First-principles data

hafnium zirconate (HfZrO4) in Pc, W-Al pair (WHf–AlHf), polar orthorhombic phase, Hf and Zr in alternate (001) planes, charge -1, spin 1, about C1 symmetry, nucleus: Zr with 7 O at 2.02 to 2.34 Å, 3.41 Å from the atom with the most spin / HSE06 (remark: hardly checked against measurements for such a metal; the isotropic part lacks core polarization) / axial hyperfine parameter b of ⁹¹Zr (defined by A∥ = a + 2b): 0.24 MHz
baddeleyite (zirconium oxide), Cl-Ca pair (ClO–CaZr), charge -2, spin 1/2, on the O site with 3 Zr at a mean 2.09 Å, about C1 symmetry, nucleus: Zr with 6 O at 2.05 to 2.29 Å and 1 Cl at 2.47 Å, with the most spin / r2SCAN on HSE06 geometries (remark: hardly checked against measurements for such a metal; the orbital term is left out, and may be large; the isotropic part lacks core polarization; in a test radical the isotropic part was over 25% off the all-electron value) / axial hyperfine parameter b of ⁹¹Zr (defined by A∥ = a + 2b): -7.98 MHz